| compound | space group | system | method | remark | result |
|---|---|---|---|---|---|
| InGaSb2 | C222 | - | PBE | - | density of states within about 0.4 eV of the Fermi level 0.436 states/eV per atom |
| Sr₄Hf₂ZrSnO₁₂ | P2/m | - | PBE | doubtful | electron effective mass 0.45 electron masses |
| LaRuSi₃ | I4mm | - | PBEsol | - | density of states within about 0.2 eV of the Fermi level 0.378 states/eV per atom |
| BiAsSe2Te | R3m | sheet, 3 layers | HSE06@PBE | doubtful | electron affinity 4.8 eV |